DFT results

Ni3La3Ge2 [Cmcm], (001) facet, t_film = 7.9 Å
functional: HISS
calculated bandgap energy: 0.00 eV

Sr12Si3GeO4 [Pm]
functional: HSE06
calculated bandgap energy: 0.84 eV